rev-vdW-DF2 run on BiSb7S12 (Pm) finished: electron band mass = 0.49 m₀